first intermediate in the aqueous cleavage of the B-O bond of BF2-OSi(OH)3 (a cluster model of borosilicate glass) by water (helped by NH3), 3 further explicit waters, etchant at 1 mol/L, associative path; at this point: adduct
functional: B3LYP-D4/C-PCM
B(central)–O(leaving) bond length: 1.438 Å

MoSi2 (space group I4/mmm), F migration by the interstitial mechanism, at the highest saddle for diffusion in three dimensions, F next to 2 Si and 2 Mo
functional: r2SCAN
q<sub>Bader</sub>(F): -0.97 e
fluorine atomic volume V from Bader partitioning: 8.0 Å3

reconstructed a-Al<sub>2</sub>O<sub>3</sub> surface with F, one impact of a neutral 25 eV Ar atom, incident along the surface normal, impact point 0.1 Å from the centre of the widest gap among the topmost atoms, path 0.39 Å from Al at 1.4 Å below the top and 1.55 Å from O at 0.9 Å below the top, substrate at 0 K, snapshot at maximum force on the projectile
functional: RPBE on r²SCAN geometries
remark: not checked against measurements; one trajectory, not a mean; a learned potential made the glass
P.E. w.r.t. the resting slab and a non-interacting projectile: 14.27 eV

amorphous InGaZnO<sub>4</sub> surface with 6.9 OH groups per square nanometer, reaction OH* + H2S → SH* + H2O (surface group's replacement), slab area 1.16 nm² per cell
functional: RPBE//r²SCAN+rVV10
remark: not checked against measurements; one patch of a glass that a learned potential made
initial-state adsorption energy ΔE<sub>ads</sub> (negative if energetically favourable): 0.24 eV
energy of the separated products relative to the separated reactants for the best site identified: -0.44 eV

SrTiO<sub>3</sub> with an amorphous structure, reaction Ti-O + H2 → Ti-H + H-O of one molecule with one Ti-O bond, Ti–O scission at a site chosen as representative, 1.74 Å bond, target Ti bound to 5 O, leaving-group O shared by 1 Ti and 3 Sr at 111°, 127° and 142° to the cleaved bond
functional: PBE0-D3(BJ) on r²SCAN+rVV10 geometries
remark: a learned potential made the glass
calculated E<sub>g</sub>(Γ) before the molecule arrives: 5.50 eV
calculated reactant-state energy gap of the cell at the Gamma point (molecule alongside): 5.44 eV

Zn atom occupying an Zr site in amorphous Ru<sub>50</sub>Zr<sub>50</sub>, mean of the per-site values
functional: RPBE on r²SCAN geometries
remark: not checked against measurements; a learned potential made the glass; only 1 site gave a value
substitution energy with bulk Zn and bulk Zr as reference states: 1.13 eV

amorphous In-Ga oxide (In:Ga = 1:1), O atom (bonded to 1 In and 2 Ga; 3.63 Å from the defect) at an O vacancy (charge 0; the missing O was bonded to 1 In and 2 Ga; nearest metals Ga at 1.4 Å, In at 1.9 Å, Ga at 2.2 Å, In at 3.6 Å and Ga at 3.7 Å)
functional: LAK on r²SCAN geometries
remark: such values missed their lab check; a learned potential made the glass
¹⁷O quadrupole coupling constant (C_Q): 4.22 MHz

reaction CH<sub>3</sub>C(O)OOH + SiF<sub>3</sub>(AsH<sub>2</sub>) → CH<sub>3</sub>COOH + SiF<sub>3</sub>(OAsH<sub>2</sub>) in aqueous solution, solutes in molecular (undissociated) form, 1 M in pure water, implicit solvation only
functional: LC-ωPBE-D3(BJ)/SMD//B3LYP-D4
remark: checked against only a few measurements
reaction free energy at 25 °C: -387.8 kJ/mol

amorphous Ga-Zn oxide (Ga:Zn = 1:5), O atom (bonded to 1 Ga and 2 Zn; 2.94 Å from the defect) at an O vacancy holding two H (charge 0; as two H on metals; the missing O was bonded to 1 Ga and 3 Zn; nearest metals Ga at 1.6 Å, Zn at 2.1 Å, Zn at 2.2 Å, Zn at 3.0 Å and Zn at 3.5 Å)
functional: LAK on r²SCAN geometries
remark: such values missed their lab check; a learned potential made the glass; includes a lasting rearrangement of the glass
¹⁷O quadrupole coupling constant (C_Q): 3.68 MHz

ZrHfO<sub>4</sub> (space group Pc), aluminum–gallium complex (AlZr–GaHf), polar orthorhombic phase, Hf and Zr in alternate (001) planes, charge -1, spin 1/2, about C1 symmetry, nucleus: Al with 6 O at 1.92 to 2.00 Å, part of the defect, 1.95 Å from the atom with the most spin
functional: DD-PBE0 on HSE06 geometries
remark: this charge is never the stable one; the isotropic part lacks core polarization
²⁷Al isotropic hyperfine coupling constant: -24.1 MHz
b(²⁷Al) = (A<sub>∥</sub> − A<sub>iso</sub>)/2: 1.03 MHz

interstitial O near the interface of SiO2 on 4H-SiC(11-20), 0.6 Å into the amorphous SiO2 from interface 1, bonded to 2 Si at charge +2, bonded to 2 Si at charge -2
functional: HSE06
remark: one site in one model; the defect moves or rebonds away from this site; this method missed its lab check
A<sub>iso</sub>(C-13) at the site of maximum spin density, q = +1: 180.6 MHz

bare Rh(111), ordered monolayer of the phosphonic acid C8H19O3P (R-PO(OH)2 → RPO3* + H2, R = octyl), 4.02 molecules per nm², 1 per cell
functional: rev-vdW-DF2
remark: this kind of calculation missed its lab check; such tilts were far too large
tail tilt angle θ from the surface normal: 44 degrees